Crystal  Symmetry  Method  Result
Y3Sc7Pt4  C2/m  DFT (r2SCAN)  DOS at EF with SOC 1.10 per eV per atom; spin-orbit-corrected cohesive energy E_coh 5.18 eV/atom
CsAgMn2I8  R-3  r2SCAN+U+rVV10  DOS at EF with SOC 0.58 per eV per atom
Cs2YPaS4  P2/m  r2SCAN+rVV10  DOS at EF with SOC 0.47 per eV per atom
Cu9Au2Zn  P4/mmm  DFT (r2SCAN)  DOS at EF with SOC 0.29 per eV per atom
K2PaU3O12  R-3m  DFT (r2SCAN)  DOS at EF with SOC 0.47 per eV per atom
Y10Ga3Sb3  P-62m  DFT (r2SCAN)  DOS at EF with SOC 0.45 per eV per atom
BaIr2B2  I4/mmm  DFT (r2SCAN)  DOS at EF with SOC 0.22 per eV per atom
TaVRhIr  I-4m2  DFT (r2SCAN)  DOS at EF with SOC 0.59 per eV per atom; spin-orbit-corrected cohesive energy E_coh 6.53 eV/atom
TlAgMnBr6  P312  r2SCAN+U+rVV10  DOS at EF with SOC 0.09 per eV per atom
Nb2RuAu  P4/mmm  DFT (r2SCAN)  DOS at EF with SOC 0.69 per eV per atom
Rb3PbCe2S6  C2/m  r2SCAN+rVV10  DOS at EF with SOC 0.90 per eV per atom
BaPdPt2  R-3m  DFT (r2SCAN)  DOS at EF with SOC 0.62 per eV per atom
Ti2PdAu2  C2/m  DFT (r2SCAN)  DOS at EF with SOC 0.50 per eV per atom
Pu3Au4Al2  C2/m  DFT (r2SCAN)  DOS at EF with SOC 1.02 per eV per atom
Ag2InSnCl8  P2/m  r2SCAN+rVV10  DOS at EF with SOC 0.27 per eV per atom
MgIrSn2  Cmcm  DFT (r2SCAN)  DOS at EF with SOC 0.28 per eV per atom